Y3Ga2As2 [R-3m] | DFT (r2SCAN) | formation energy per atom -1.35 eV/atom
Zn2(BO3)(OH) [P21] | DD-RSH-CAM with spin-orbit coupling | calculated DD-RSH-CAM E_g(min. direct) − E_g(fundamental) 0.19 eV
TaVH4 [R-3m] | DFT (r2SCAN) | formation energy per atom -0.20 eV/atom
NbTc2Ge [Fm-3m] | phonons alone in PBEsol, at 300 K | electron λ_mfp(300 K) 7.2 nm
Pt2AuH [P3m1] | DFT (r2SCAN) | density 18.77 g cm⁻³ | E_coh 4.21 eV/atom | electronic DOS g(E_F) 0.387 per eV per atom
Sr2La4Ti5O18 [R-3] | DFT (r2SCAN) | density 5.92 g cm⁻³ | E_coh 6.82 eV/atom
PbGaI5 [P4/n] | hybrid DFT (HSE06) | calculated band gap 2.47 eV
NaHo3Ni4B16 [I-4m2] | DFT (PBEsol) | shear modulus of elasticity 136 GPa | Young's modulus 328 GPa
MgCd2As2 [P-3m1] | DFT (r2SCAN) | mean atomic volume 22.3 Å3/atom
Ba2Cu2HfSe5 [C2/m] | r²SCAN+rVV10 | lowest optical phonon frequency at Γ 33 cm^-1 | ω_max(Γ) with LO–TO splitting 219 cm^-1 | mean polar phonon frequency 52 cm^-1
GeBr·H2O [Cm] | hybrid DFT (HSE06) | calculated band gap 0.72 eV
Lu2SbO2 [I4/mmm] | r²SCAN+rVV10 | minimum directional plasma frequency 0.36 eV | max. eigenvalue of the ω_p tensor 6.18 eV | root-mean-square Fermi speed ⟨v_F²⟩^(1/2) 12.36 10⁵ m/s | product of bulk resistivity and electron mean free path 23.8 10⁻¹⁶ Ω m² | ρλ along the best axis 15.9 10⁻¹⁶ Ω m² | spin polarization of the current (negative for minority spin) 0.0 %
IrSbTe [P213] | optB86b-vdW | mean atomic volume 22.4 Å3/atom
YCBr [C2/m] | DFT (PBEsol) | mean atomic volume 21.7 Å3/atom
RbIn4 [I4/mmm] | r²SCAN, from the optical spectrum | free-carrier plasma frequency ω_p 4.60 eV
Hg3Tl7 [P63mc] | PBEsol, at 300 K with vibrations | mean atomic volume at room temperature from the PBEsol functional with lattice vibrations 28.76 Å3/atom
YScSe2 [R-3m] | DFT (PBEsol) | logarithmically averaged phonon energy ħω_log 11.6 meV | defect-free London length λ_L 46 nm | coherence length ξ of the defect-free superconductor 84 nm | relative width of the superconducting gap distribution on the Fermi surface 69 % | λ × mean-squared phonon energy 174 meV²
KInWO4 [C2/m] | r²SCAN+rVV10 | density 5.00 g cm⁻³ | energy above the lowest-energy combination of other phases 114 meV atom⁻¹ | E_coh 5.38 eV/atom
Th3ScPb3Bi [R3m] | DFT (r2SCAN) | formation energy per atom -0.54 eV/atom
Zn7Nb2N8 [F-43m] | PBEsol, Reuss's bound at 300 K | PBEsol Reuss bulk modulus K_R at room temperature 167.7 GPa
Na2AuIn [F-43m] | DFT (r2SCAN) | minimum ħω_p over polarizations 6.03 eV | solar-weighted absorptance of a planar surface 31 % | −Re(ε)/Im(ε) at a wavelength of 633 nm 1.94 | power reflection coefficient at 633 nm 77 % | light transmittance τ_v of a layer of thickness 10 nm under daylight illumination 61 % | 633 nm reflectivity contrast between light polarizations 0 points
Sc3Cd3CN [P3m1], wavelength: 633, thickness: 10 | DFT (PBEsol) | b* component in CIE L*a*b* color space -3 | chroma in the L*a*b* color space 3 | solar-weighted absorptance of a planar surface 36 % | light transmittance τ_v of a layer of thickness 10 nm under daylight illumination 21 % | spectral width of the hyperbolic region 0.40 eV | 633 nm reflectivity contrast between light polarizations 2 points
BaCaZr2O6 [R3] | DFT (r2SCAN) | mean atomic volume 14.1 Å3/atom
Cs2CdSn4 [Imm2] | r²SCAN+rVV10 | density 4.33 g cm⁻³ | energy above the lowest-energy combination of other phases 60 meV atom⁻¹ | E_coh 2.62 eV/atom